When a Zn atom (neighbours O at 1.93, 1.94, 1.98 and 2.02 Å; nearest metal In at 2.93 Å; 3.76 Å from the defect) at an O vacancy (charge +2; the missing O was bonded to 2 In and 2 Zn; nearest metals Zn at 1.6 Å, Zn at 1.9 Å, In at 2.5 Å, In at 2.6 Å and Ga at 3.0 Å) in amorphous InGaZnO4 generated with a cooling rate of 270 K/ps is calculated with HSE06 ΔSCF on r2SCAN geometries (remark: not checked against measurements; a learned potential made the glass; includes a lasting rearrangement of the glass; without the cell's charged background, about 0.2 eV higher per unit of positive charge), the Zn 2p core-level binding energy shift relative to the Zn average in the defect-free film is -0.33 eV.
We ran LAK ΔSCF on r2SCAN geometries on a Zn atom (neighbours O at 1.92, 2.00, 2.01 and 2.02 Å; nearest metal Zn at 2.86 Å; 3.33 Å from the defect) at an O vacancy (charge +2; the missing O was bonded to 1 In, 1 Ga and 1 Zn; nearest metals Zn at 2.4 Å, Ga at 2.7 Å, In at 2.8 Å, Zn at 3.2 Å and Zn at 3.3 Å) in a-InGaZnO (In:Ga:Zn = 5:1:6) (remark: not checked against measurements; a learned potential made the glass; without the cell's charged background, about 0.2 eV higher per unit of positive charge) and found that its Zn 2p core-level binding energy shift relative to the Zn average in the defect-free film is -0.33 eV.
When a Zn atom (neighbours O at 1.96, 1.98, 2.06 and 2.06 Å; nearest metal Zn at 3.08 Å; 2.13 Å from the defect) at an O vacancy (charge +2; the missing O was bonded to 1 In, 1 Ga and 2 Zn; nearest metals Zn at 1.7 Å, Zn at 2.1 Å, Ga at 2.3 Å, In at 2.7 Å and Zn at 3.1 Å) in a-InGaZnO (In:Ga:Zn = 1:1:4) is calculated with LAK ΔSCF on r2SCAN geometries (remark: not checked against measurements; a learned potential made the glass; without the cell's charged background, about 0.2 eV higher per unit of positive charge), the Zn 2p core-level binding energy shift relative to the Zn average in the defect-free film is 0.59 eV.
We ran r2SCAN ΔSCF on a Zn atom (neighbours O at 1.88, 1.88, 2.11 and 2.25 Å; nearest metal Ga at 2.99 Å; 2.56 Å from the defect) at an O vacancy (charge +2; the missing O was bonded to 1 Ga and 2 Zn; nearest metals Ga at 1.8 Å, Zn at 2.6 Å, Zn at 3.0 Å, Zn at 3.3 Å and Zn at 3.5 Å) in amorphous In-Ga-Zn oxide (In:Ga:Zn = 1:3:6) (remark: not checked against measurements; a learned potential made the glass; includes a lasting rearrangement of the glass; without the cell's charged background, about 0.2 eV higher per unit of positive charge) and found that its Zn 2p core-level binding energy shift relative to the Zn average in the defect-free film is 0.36 eV.